Calculated properties

K6H4IBr (No. 12) | PBEsol | E_form -0.69 eV/atom